First-principles data

Ti6Si2CN2 (C2, #5)
functional: PET-MAD-S 1.6 (machine-learned potential)
remark: doubtful: the cell and its end members may not have kept one structure
ΔE_mix vs. C2/m Ti6C3N2 and C2/m Ti6Si3N2: 215.2 meV atom⁻¹